Computed values

TPSS gives Nb1 O6 Sr1 Tl1 W1 (No. 216) (remark: doubtful: it includes the strain energy of another functional's geometry) a formation energy of -2.23 eV/atom.
rVV10 gives ordered In1.5Ga1.5N2Sb (No. 156) a formation energy of -0.11 eV/atom.
PET-MAD-S 1.6 (machine-learned potential) predicts that B1 Ga1 P2 (No. 115) has a formation energy of -0.29 eV/atom.
GGA-PBEsol predicts that C1 Pb2 Si1 (No. 8) has a formation energy of 0.50 eV/atom.
GGA-PBE predicts that C1 Ge1 Si2 (No. 25) has a formation energy of 0.37 eV/atom.
GGA-PBEsol gives GeY2S4 (I-4m2) a formation energy of -1.54 eV/atom.
r²SCAN predicts that Bi1 S3 Sb1 (No. 160) (remark: doubtful: it includes the strain energy of another functional's geometry) has a formation energy of -0.30 eV/atom.
r²SCAN predicts that As1 In5 N1 P3 (No. 44) has a formation energy of -0.23 eV/atom.
GGA-PBE predicts that O6 Sc2 Sn1 Sr1 (No. 146) has a formation energy of -2.83 eV/atom.
LDA+SOC predicts that Pd4 Pt2 Si3 (No. 38) (remark: doubtful: it includes the strain energy of another functional's geometry) has a formation energy of -0.73 eV/atom.
PBE+D2 gives ordered Si0.5Ge0.5 (No. 8) (remark: doubtful: it includes the strain energy of another functional's geometry) a formation energy of 0.02 eV/atom.
GGA-PBEsol gives Al3 As1 Bi2 (No. 156) a formation energy of -0.02 eV/atom.
MACE-MPA-0 (machine-learned potential) gives Ta2NbCo9 (P4/mmm) a formation energy of -0.21 eV/atom.
GGA-PBEsol predicts that Al1 Mo4 Se8 (No. 216) (F-43m before relaxation) (remark: doubtful: it includes the strain energy of another functional's geometry) has a formation energy of -0.64 eV/atom.
WC predicts that N5 Nb2 Ta1 Zr2 (No. 160) has a formation energy of -1.69 eV/atom.
MS2 predicts that ordered ZnSi0.5Ge0.5As2 (No. 7) (remark: doubtful: it includes the strain energy of another functional's geometry) has a formation energy of -0.15 eV/atom.
r²SCAN gives Ni1 Si4 Ta3 (No. 6) a formation energy of -0.34 eV/atom.
GGA-PBEsol gives Al1 As3 Fe2 O9 (No. 65) a formation energy of -1.02 eV/atom.
When SiC (3C, F-43m) is measured, the formation enthalpy is -64 kJ/mol. DFT-LDA predicts that wurtzite SiC (initialized in the wurtzite phase) has a formation energy of -0.28 eV/atom.
GGA-PBEsol predicts that Ga2CS (P3m1) has a formation energy of -0.03 eV/atom.
r²SCAN predicts that C1 N1 Nb1 Zr1 (No. 123) has a formation energy of -1.19 eV/atom.
GGA-PBE gives ordered ZrCoP0.5Sb0.5 (No. 160) a formation energy of -0.84 eV/atom.
DFT-LDA gives Mg1 Pb1 S2 (No. 59) a formation energy of -1.12 eV/atom.
DFT-LDA predicts that GeSiC2 (P-4m2) has a formation energy of 0.07 eV/atom.
PET-OMat-S (machine-learned potential) predicts that B1 C1 Nd1 (No. 107) has a formation energy of 0.11 eV/atom.
DFT-LDA gives Ca1 O8 W2 Zn1 (No. 3) (remark: doubtful: it includes the strain energy of another functional's geometry) a formation energy of -2.61 eV/atom.
DFT-LDA gives S2 Se8 Sn4 W1 (No. 156) (remark: doubtful: it includes the strain energy of another functional's geometry) a formation energy of -0.29 eV/atom.
GGA-PBEsol gives ordered Hf0.25Zr0.25Ti0.5Si (No. 6) a formation energy of -0.89 eV/atom.
PET-OMAD-S+D3(BJ) (machine-learned potential) gives Bi3 In1 S3 Se3 (No. 160) a formation energy of -0.47 eV/atom.
GGA-PBE predicts that Al1 Nb1 O4 (No. 115) has a formation energy of -2.62 eV/atom.
r²SCAN predicts that Al2 Ba1 Hf1 O6 (No. 123) has a formation energy of -3.19 eV/atom.
GGA-PBEsol gives C1 N5 Nb6 (No. 12) a formation energy of -1.14 eV/atom.